Calculated properties

- double perovskite Sr2AlTaO6 [Fm-3m]: LDA formation energy -3.53 eV per atom
- Na2BaSrAs2 [P-4m2]: N12 formation energy -0.62 eV per atom
- Ta2Nb4C3 [P-3m1]: GGA-PBEsol elastic constant C33 465.6 GPa, elastic constant C44 73.25 GPa, Poisson's ratio (Hill average) 0.319, longitudinal speed of sound in a polycrystal 6.072 km/s, transverse speed of sound in a polycrystal 3.133 km/s, elastic Debye temperature 435.9 K
- RbK2OCl [P4/mbm]: LDA volume 25.5 Å³ per atom